Calculated properties

Formula & Method & Remark & std. dev. across sites of the relative energy of OH with two neighboring trapped electrons vs. the hydride (charge -1) [eV] \\
\hline
amorphous indium lanthanum oxide (In:La = 5:1 in atomic ratio) with interstitial hydrogen & HISS & a learned potential made the glass; not checked against measurements; some of its traps are shallow in r2SCAN, and may ionise in a larger cell & 0.34 \\
amorphous tin zinc oxide (Sn:Zn = 1:1 in atomic ratio) with interstitial hydrogen & HSE06 hybrid DFT & a learned potential made the glass; not checked against measurements; some of its traps are shallow in r2SCAN, and may ionise in a larger cell & 0.32 \\
interstitial H in amorphous In-Ga-Sn-Zn oxide (In:Ga:Sn:Zn = 2:1:1:2) & DD-PBE0 & a learned potential made the glass; not checked against measurements; some of its traps are shallow in r2SCAN, and may ionise in a larger cell & 0.43 \\
amorphous indium silicon oxide (In:Si = 5:1 in atomic ratio) with interstitial hydrogen & DD-PBE0 & a learned potential made the glass; not checked against measurements; some of its traps are shallow in r2SCAN, and may ionise in a larger cell & 0.41 \\